DFT results

CaOsS3 in Pm-3m; PBE; net magnetization 0.35 μB/atom
GaAlN2 in P4/mmm, -3% uniaxial strain along [001]; LDA; volume 8.5 Å3/atom
Pb2AlTaO6 in Fm-3m, lattice fixed to that of Ba2AlTaO6; PBEsol; lowest optical phonon frequency at Γ (imaginary shown as negative) -50.82 1/cm; orientationally averaged electronic relative permittivity ε_r,∞ 6.565; n_∞ (orientational average) 2.562; extraordinary minus ordinary refractive index 0.000
alpha-Li2O, at 4 gigapascals; HSE06@PBE; calculated E_g (direct) 7.487 eV
PbHgSSe in R3m; PBEsol; volume 24.2 Å3/atom
Si5GeN8 in Pm; PBEsol; E_f -1.08 eV atom⁻¹
Ti3NbO8 in Immm; SevenNet-l3i5 (machine-learned potential); volume 11.1 Å3/atom
ZrHf7Si8 in Pmmm, at 16 GPa; r²SCAN; calculated energy band gap 0.00 eV